Al₅Cu₂Ni₂Ru in P4/mmm, #123, (110) surface, 8.4 Å thick
functional: PET-OMat-S (machine-learned potential)
surface energy γ: 1.46 J m-2

Ti₆CSb₂ in Fm3̄m, #225, (111) surface, 4.8 Å thick
functional: r2SCAN
surface energy γ: 1.45 J m-2

ZnAgSrSi₂ in I4̄m2, #119, (100) surface, 6.4 Å thick
functional: MACE-MPA-0 (machine-learned potential)
surface energy γ: 0.92 J m-2

GaCu₂NiSc₄ in R3̄m, #166, (112̄0) surface, 6.8 Å thick
functional: PBEsol
surface energy γ: 1.46 J m-2

Sn₃Rh₂IrSc₃ in P6̄2m, #189, (101̄0) surface, 12.8 Å thick
functional: HSE06
remark: doubtful: it includes the strain energy of another functional's geometry
surface energy γ: 1.48 J m-2

Pd2AsSe in P21/c, (001) surface, 14.2 Å film
functional: MACE-MPA-0 (machine-learned potential)
surface energy γ: 0.69 J m-2

CoFe₆ in R3̄m, #166, (0001) surface, 11.3 Å thick
functional: HISS
remark: doubtful: it includes the strain energy of another functional's geometry
surface energy γ: 2.18 J m-2

Au2Pd3Sn2 in C2/m, (100) surface, 9.0 Å film
functional: SOGGA
remark: doubtful: it includes the strain energy of another functional's geometry
surface energy γ: 1.51 J m-2